Simulation summary

CdAg₂Li (Fm3̄m, no. 225), (110) slab, film 6.9 angstroms in thickness
functional: DFT (PBEsol)
surface energy: 0.9 J/m²

CSi₃ (P3m1, no. 156), (112̄0) slab, film 6.8 angstroms in thickness
functional: DFT (PBEsol)
surface energy: 0.9 J/m²

wurtzite aluminium phosphide, (101̄0) slab, film 16.7 angstroms in thickness
functional: MS2
remark: doubtful: it includes the strain energy of another functional's geometry
surface energy: 0.9 J/m²

rutile-type zinc difluoride, (001) slab, film 4.8 angstroms in thickness
functional: DFT (PBE)
surface energy: 0.7 J/m²

Co₂C (dicobalt carbide) (Pnnm, no. 58), (001) slab, film 5.7 angstroms in thickness
functional: DFT-LDA
surface energy: 3.4 J/m²

ordered Al₀.₅In₀.₅N (R3̄m, no. 166), (112̄0) slab, film 7.6 angstroms in thickness
functional: DFT (PBE)
surface energy: 1.7 J/m²

Heusler Ru₂AlTi (Fm3̄m, no. 225), (110) slab, film 4.3 angstroms in thickness
functional: DFT (PBE)
remark: doubtful: it includes the strain energy of another functional's geometry
surface energy: 2.3 J/m²

SiCO₄ (C222₁, no. 20), (110) slab, film 4.5 angstroms in thickness
functional: RPBE
remark: doubtful: it includes the strain energy of another functional's geometry
surface energy: 0.4 J/m²

B1 zinc(II) oxide, (001) slab, film 12.8 angstroms in thickness
functional: LDA (VWN)
remark: doubtful: it includes the strain energy of another functional's geometry
surface energy: 1.0 J/m²

ordered Zr₀.₅Ti₀.₅C (R3̄m, no. 166), (112̄0) slab, film 6.4 angstroms in thickness
functional: PET-OMAD-S (machine-learned potential)
surface energy: 3.4 J/m²

CuAl3 (Pm-3m), (111) surface, 11.4 Å film
functional: DFT (PBE)
surface energy: 0.8 J/m²

CrTiN₂ (P4/mmm, no. 123), (110) slab, film 8.3 angstroms in thickness
functional: SevenNet-0 (machine-learned potential)
surface energy: 0.8 J/m²